At the B3LYP-D4/C-PCM with 12 explicit outer waters level, aqueous [Ti(C4H3O6)(OH)2(H2O)]⁻ (octahedral, singlet, ligand bound by 1 alcohol O and 2 carboxyl O, protonated at alcohol O; ligand, in any protonation state: L-tartrate) shows a mean bond length from Ti to the ligand's alcohol O of 1.892 Å, an average Ti–O bond distance for coordinated carboxy groups of 2.143 angstrom, a mean Ti–OH bond distance of 1.833 angstrom, a mean Ti–O(water) bond distance of 2.090 angstrom, a number of H-bonds donated to outer-shell waters of 4 and a number of hydrogen bonds donated to the solute by outer-shell water molecules of 8.